First-principles data

| compound | space group | system | functional | remark | result |
|---|---|---|---|---|---|
| β-Pt₃Nb | - | r2SCAN structure, axes a < b < c | LAK + Boltzmann transport with a constant mean free path | the same calculation in r2SCAN missed its lab check; the mean Hall coefficient's sign depends on the scattering that is assumed; so anisotropic that a polycrystal's value can lie far from the mean | ordinary Hall coefficient R0 in the weak-field limit at 295 K, averaged over directions (negative for electron-like carriers) -3.84 ×10⁻¹⁰ m³/C |
| LuRh3C | Pm-3m | r2SCAN structure | r2SCAN + Boltzmann transport with a constant relaxation time | this method missed its lab check on Hall coefficients for a constant mean free path; the mean Hall coefficient's sign depends on the scattering that is assumed | ordinary RH (295 K, B → 0) 73.6 ×10⁻¹⁰ m³/C |
| Nb5Te4 | I4/m | r2SCAN structure | r2SCAN + Boltzmann transport with a constant mean free path | this method missed its lab check; the mean Hall coefficient's sign depends on the scattering that is assumed; the bands' parts of the mean Hall coefficient nearly cancel, so unequal scattering could change even its sign | weak-field ordinary Hall coefficient at 295 K with the magnetic field along the a axis 0.573 ×10⁻¹⁰ m³/C; low-field ordinary RH (295 K, H ∥ c) 0.629 ×10⁻¹⁰ m³/C; ordinary Hall coefficient R0 in the weak-field limit at 295 K, averaged over directions (negative for electron-like carriers) 0.592 ×10⁻¹⁰ m³/C |
| Ni2VAl | Fm-3m | r2SCAN structure | LAK + Boltzmann transport with a constant mean free path | the same calculation in r2SCAN missed its lab check; the lattice has imaginary phonons at 295 K in one or more functionals | ordinary RH (295 K, B → 0) 2.56 ×10⁻¹⁰ m³/C |
| Chevrel phase Mo₆LuS₈ | - | r2SCAN structure | HSE06 + Boltzmann transport with a constant relaxation time | the same calculation in r2SCAN missed its lab check on Hall coefficients for a constant mean free path; so anisotropic that a polycrystal's value can lie far from the mean | weak-field ordinary Hall coefficient at 295 K with the magnetic field along the a axis 14.4 ×10⁻¹⁰ m³/C; low-field ordinary RH (295 K, H ∥ c) 48.7 ×10⁻¹⁰ m³/C; ordinary Hall coefficient R0 in the weak-field limit at 295 K, averaged over directions (negative for electron-like carriers) 25.8 ×10⁻¹⁰ m³/C |
| RuLuGe | Pnma | r2SCAN structure, axes b < a < c | HSE06 + Boltzmann transport with a constant mean free path | the same calculation in r2SCAN missed its lab check; so anisotropic that a polycrystal's value can lie far from the mean | weak-field ordinary Hall coefficient at 295 K with the magnetic field along the a axis 3.81 ×10⁻¹⁰ m³/C; ordinary Hall effect (OHE) coefficient in a weak b-axis magnetic field at 295 K (negative for electrons) 8.90 ×10⁻¹⁰ m³/C; low-field ordinary RH (295 K, H ∥ c) 4.64 ×10⁻¹⁰ m³/C; ordinary Hall coefficient R0 in the weak-field limit at 295 K, averaged over directions (negative for electron-like carriers) 5.78 ×10⁻¹⁰ m³/C |
| Ta3Al2C | P4132 | r2SCAN structure | r2SCAN + SOC + Boltzmann transport with a constant mean free path | the same calculation in r2SCAN missed its lab check | ordinary RH (295 K, B → 0) -16.5 ×10⁻¹⁰ m³/C |
| Zn₅Sr | P6/mmm | r2SCAN structure | PBEsol + Boltzmann transport with a constant relaxation time | the same calculation in r2SCAN missed its lab check on Hall coefficients for a constant mean free path | weak-field ordinary Hall coefficient at 295 K with the magnetic field along the a axis 0.129 ×10⁻¹⁰ m³/C; low-field ordinary RH (295 K, H ∥ c) 0.855 ×10⁻¹⁰ m³/C; ordinary Hall coefficient R0 in the weak-field limit at 295 K, averaged over directions (negative for electron-like carriers) 0.371 ×10⁻¹⁰ m³/C |
| Ti2Ga3 | P4/m | r2SCAN structure | HSE06 + Boltzmann transport with a constant mean free path | the same calculation in r2SCAN missed its lab check; the mean Hall coefficient's sign depends on the scattering that is assumed | weak-field ordinary Hall coefficient at 295 K with the magnetic field along the a axis 2.55 ×10⁻¹⁰ m³/C; low-field ordinary RH (295 K, H ∥ c) -1.25 ×10⁻¹⁰ m³/C; ordinary Hall coefficient R0 in the weak-field limit at 295 K, averaged over directions (negative for electron-like carriers) 1.28 ×10⁻¹⁰ m³/C |
| RuZrSi | P-62m | r2SCAN structure | r2SCAN + SOC + Boltzmann transport with a constant mean free path | the same calculation in r2SCAN missed its lab check; so anisotropic that a polycrystal's value can lie far from the mean | weak-field ordinary Hall coefficient at 295 K with the magnetic field along the a axis -3.42 ×10⁻¹⁰ m³/C; low-field ordinary RH (295 K, H ∥ c) -2.73 ×10⁻¹⁰ m³/C; ordinary Hall coefficient R0 in the weak-field limit at 295 K, averaged over directions (negative for electron-like carriers) -3.19 ×10⁻¹⁰ m³/C |
| Ni₇Hf₃ | P-1 | r2SCAN structure, axes a < b < c | r2SCAN + Boltzmann transport with a constant mean free path | this method missed its lab check; the bands' parts of the mean Hall coefficient nearly cancel, so unequal scattering could change even its sign | ordinary Hall coefficient R0 in the weak-field limit at 295 K, averaged over directions (negative for electron-like carriers) 1.40 ×10⁻¹⁰ m³/C |
| half-Heusler SnCuMg | - | - | r2SCAN + Boltzmann transport with electron-phonon scattering | this method missed its lab check on Hall coefficients for a constant mean free path | ordinary RH (295 K, B → 0) 2.02 ×10⁻¹⁰ m³/C; lattice-scattering-limited Hall mobility at 295 K 35 cm2/V·s |
| FeB-type PtY | - | r2SCAN structure, axes b < c < a | LAK + Boltzmann transport with a constant relaxation time | the same calculation in r2SCAN missed its lab check on Hall coefficients for a constant mean free path; a component's sign depends on the scattering that is assumed | weak-field ordinary Hall coefficient at 295 K with the magnetic field along the a axis 1.90 ×10⁻¹⁰ m³/C; ordinary Hall effect (OHE) coefficient in a weak b-axis magnetic field at 295 K (negative for electrons) -0.270 ×10⁻¹⁰ m³/C; low-field ordinary RH (295 K, H ∥ c) 1.54 ×10⁻¹⁰ m³/C; ordinary Hall coefficient R0 in the weak-field limit at 295 K, averaged over directions (negative for electron-like carriers) 1.06 ×10⁻¹⁰ m³/C |
| Ir₂BaB₂ | I4/mmm | r2SCAN structure | HSE06 + Boltzmann transport with a constant relaxation time | the same calculation in r2SCAN missed its lab check on Hall coefficients for a constant mean free path | weak-field ordinary Hall coefficient at 295 K with the magnetic field along the a axis -13.8 ×10⁻¹⁰ m³/C; low-field ordinary RH (295 K, H ∥ c) 9.26 ×10⁻¹⁰ m³/C; ordinary Hall coefficient R0 in the weak-field limit at 295 K, averaged over directions (negative for electron-like carriers) -6.12 ×10⁻¹⁰ m³/C |
| CdHg₂ | I4/mmm | r2SCAN structure | HSE06 + Boltzmann transport with a constant relaxation time | the same calculation in r2SCAN missed its lab check on Hall coefficients for a constant mean free path; the lattice has imaginary phonons at 295 K in one or more functionals; the mean Hall coefficient's sign depends on the scattering that is assumed | weak-field ordinary Hall coefficient at 295 K with the magnetic field along the a axis -0.287 ×10⁻¹⁰ m³/C; low-field ordinary RH (295 K, H ∥ c) -0.051 ×10⁻¹⁰ m³/C; ordinary Hall coefficient R0 in the weak-field limit at 295 K, averaged over directions (negative for electron-like carriers) -0.208 ×10⁻¹⁰ m³/C |
| Pu2C3-type Y₂C₃ | - | r2SCAN structure | LAK + Boltzmann transport with a constant mean free path | the same calculation in r2SCAN missed its lab check | ordinary RH (295 K, B → 0) 15.2 ×10⁻¹⁰ m³/C |
| CrB-type CaSi | Cmcm | r2SCAN structure, axes c < a < b | PBEsol + Boltzmann transport with a constant mean free path | the same calculation in r2SCAN missed its lab check; the mean Hall coefficient's sign depends on the scattering that is assumed; so anisotropic that a polycrystal's value can lie far from the mean | weak-field ordinary Hall coefficient at 295 K with the magnetic field along the a axis -12.2 ×10⁻¹⁰ m³/C; ordinary Hall effect (OHE) coefficient in a weak b-axis magnetic field at 295 K (negative for electrons) 4.26 ×10⁻¹⁰ m³/C; low-field ordinary RH (295 K, H ∥ c) -0.096 ×10⁻¹⁰ m³/C; ordinary Hall coefficient R0 in the weak-field limit at 295 K, averaged over directions (negative for electron-like carriers) -2.68 ×10⁻¹⁰ m³/C |
| AuCu3-type Pd₃Sc | - | r2SCAN structure | PBEsol + Boltzmann transport with a constant mean free path | the same calculation in r2SCAN missed its lab check | ordinary RH (295 K, B → 0) 2.66 ×10⁻¹⁰ m³/C |
| Au₃Cu | Pm-3m | - | r2SCAN + Boltzmann transport with electron-phonon scattering | this method missed its lab check on Hall coefficients for a constant mean free path | ordinary RH (295 K, B → 0) -0.461 ×10⁻¹⁰ m³/C; lattice-scattering-limited Hall mobility at 295 K 9.3 cm2/V·s |
| Re₂P | Pnma | r2SCAN structure, axes b < a < c | r2SCAN + Boltzmann transport with a constant relaxation time | this method missed its lab check on Hall coefficients for a constant mean free path | weak-field ordinary Hall coefficient at 295 K with the magnetic field along the a axis -2.35 ×10⁻¹⁰ m³/C; ordinary Hall effect (OHE) coefficient in a weak b-axis magnetic field at 295 K (negative for electrons) -2.82 ×10⁻¹⁰ m³/C; low-field ordinary RH (295 K, H ∥ c) 0.520 ×10⁻¹⁰ m³/C; ordinary Hall coefficient R0 in the weak-field limit at 295 K, averaged over directions (negative for electron-like carriers) -1.55 ×10⁻¹⁰ m³/C |
| In₄Pd₂Y₅ | Pbam | r2SCAN structure, axes c < a < b | r2SCAN + SOC + Boltzmann transport with a constant relaxation time | the same calculation in r2SCAN missed its lab check on Hall coefficients for a constant mean free path; a component's sign depends on the scattering that is assumed; so anisotropic that a polycrystal's value can lie far from the mean | weak-field ordinary Hall coefficient at 295 K with the magnetic field along the a axis -3.21 ×10⁻¹⁰ m³/C; ordinary Hall effect (OHE) coefficient in a weak b-axis magnetic field at 295 K (negative for electrons) 2.32 ×10⁻¹⁰ m³/C; low-field ordinary RH (295 K, H ∥ c) 1.25 ×10⁻¹⁰ m³/C; ordinary Hall coefficient R0 in the weak-field limit at 295 K, averaged over directions (negative for electron-like carriers) 0.118 ×10⁻¹⁰ m³/C |
| CuPt₇ | Fm-3m | r2SCAN structure | LAK + Boltzmann transport with a constant mean free path | the same calculation in r2SCAN missed its lab check; the mean Hall coefficient's sign depends on the scattering that is assumed | ordinary RH (295 K, B → 0) 0.130 ×10⁻¹⁰ m³/C |
| RhLaSi | P2₁3 | r2SCAN structure | HSE06 + Boltzmann transport with a constant mean free path | the same calculation in r2SCAN missed its lab check | ordinary RH (295 K, B → 0) 11.2 ×10⁻¹⁰ m³/C |
| digenite (Cu₉S₅) | - | r2SCAN structure | HSE06 + Boltzmann transport with a constant mean free path | the same calculation in r2SCAN missed its lab check; so anisotropic that a polycrystal's value can lie far from the mean | weak-field ordinary Hall coefficient at 295 K with the magnetic field along the a axis 11.3 ×10⁻¹⁰ m³/C; low-field ordinary RH (295 K, H ∥ c) 14.2 ×10⁻¹⁰ m³/C; ordinary Hall coefficient R0 in the weak-field limit at 295 K, averaged over directions (negative for electron-like carriers) 12.2 ×10⁻¹⁰ m³/C |
| C15 Pt₂Ca | - | r2SCAN structure | PBEsol + Boltzmann transport with a constant relaxation time | the same calculation in r2SCAN missed its lab check on Hall coefficients for a constant mean free path; the mean Hall coefficient's sign depends on the scattering that is assumed | ordinary RH (295 K, B → 0) 1.75 ×10⁻¹⁰ m³/C |
| Au₂Sc | I4/mmm | r2SCAN structure | r2SCAN + SOC + Boltzmann transport with a constant mean free path | the same calculation in r2SCAN missed its lab check; the mean Hall coefficient's sign depends on the scattering that is assumed | weak-field ordinary Hall coefficient at 295 K with the magnetic field along the a axis -1.09 ×10⁻¹⁰ m³/C; low-field ordinary RH (295 K, H ∥ c) 3.19 ×10⁻¹⁰ m³/C; ordinary Hall coefficient R0 in the weak-field limit at 295 K, averaged over directions (negative for electron-like carriers) 0.338 ×10⁻¹⁰ m³/C |
| OsZr | Pm-3m | r2SCAN structure | HSE06 + Boltzmann transport with a constant relaxation time | the same calculation in r2SCAN missed its lab check on Hall coefficients for a constant mean free path | ordinary RH (295 K, B → 0) 6.39 ×10⁻¹⁰ m³/C |
| Cu2Mo3Se4 | P-1 | r2SCAN structure, axes a < b < c | r2SCAN + SOC + Boltzmann transport with a constant relaxation time | the same calculation in r2SCAN missed its lab check on Hall coefficients for a constant mean free path; the mean Hall coefficient's sign depends on the scattering that is assumed; so anisotropic that a polycrystal's value can lie far from the mean | ordinary Hall coefficient R0 in the weak-field limit at 295 K, averaged over directions (negative for electron-like carriers) -18.1 ×10⁻¹⁰ m³/C |
| Ta₆S | P-1 | r2SCAN structure, axes a < c < b | r2SCAN + Boltzmann transport with a constant mean free path | this method missed its lab check; the mean Hall coefficient's sign depends on the scattering that is assumed; the bands' parts of the mean Hall coefficient nearly cancel, so unequal scattering could change even its sign | ordinary Hall coefficient R0 in the weak-field limit at 295 K, averaged over directions (negative for electron-like carriers) 3.35 ×10⁻¹⁰ m³/C |
| PdScSi | Pnma | r2SCAN structure, axes b < a < c | HSE06 + Boltzmann transport with a constant mean free path | the same calculation in r2SCAN missed its lab check; so anisotropic that a polycrystal's value can lie far from the mean | weak-field ordinary Hall coefficient at 295 K with the magnetic field along the a axis 2.73 ×10⁻¹⁰ m³/C; ordinary Hall effect (OHE) coefficient in a weak b-axis magnetic field at 295 K (negative for electrons) 4.57 ×10⁻¹⁰ m³/C; low-field ordinary RH (295 K, H ∥ c) 3.09 ×10⁻¹⁰ m³/C; ordinary Hall coefficient R0 in the weak-field limit at 295 K, averaged over directions (negative for electron-like carriers) 3.46 ×10⁻¹⁰ m³/C |
| Pt3Al | P4/mbm | r2SCAN structure | r2SCAN + SOC + Boltzmann transport with a constant mean free path | the same calculation in r2SCAN missed its lab check; the mean Hall coefficient's sign depends on the scattering that is assumed | weak-field ordinary Hall coefficient at 295 K with the magnetic field along the a axis -0.922 ×10⁻¹⁰ m³/C; low-field ordinary RH (295 K, H ∥ c) 1.47 ×10⁻¹⁰ m³/C; ordinary Hall coefficient R0 in the weak-field limit at 295 K, averaged over directions (negative for electron-like carriers) -0.126 ×10⁻¹⁰ m³/C |
| Ta5B6 | Cmmm | r2SCAN structure, axes a < c < b | PBEsol + Boltzmann transport with a constant relaxation time | the same calculation in r2SCAN missed its lab check on Hall coefficients for a constant mean free path | weak-field ordinary Hall coefficient at 295 K with the magnetic field along the a axis -5.98 ×10⁻¹⁰ m³/C; ordinary Hall effect (OHE) coefficient in a weak b-axis magnetic field at 295 K (negative for electrons) -2.70 ×10⁻¹⁰ m³/C; low-field ordinary RH (295 K, H ∥ c) -1.24 ×10⁻¹⁰ m³/C; ordinary Hall coefficient R0 in the weak-field limit at 295 K, averaged over directions (negative for electron-like carriers) -3.31 ×10⁻¹⁰ m³/C |